- hexagonal HfZrNi6 [P-6m2, no. 187]: MS2 density of states within about 0.2 eV of the Fermi level 0.234 states/eV per atom